Simulation summary

## gas-phase ion-pair formation e⁻ + GeCl2(NEt2) → GeCl(NEt2)⁺ + Cl⁻ + e⁻
ωB97M-V//ωB97X-D3(BJ) results
remark: not checked against measurements
thermochemical reaction threshold ΔE(0 K): 6.48 eV

## gas-phase dissociative ionization e⁻ + ScCl3(SMe2) → ScCl3⁺ + Me2S + 2 e⁻
r2SCAN-D4//ωB97X-D3(BJ) results
remark: not checked against measurements
thermochemical reaction threshold ΔE(0 K): 12.01 eV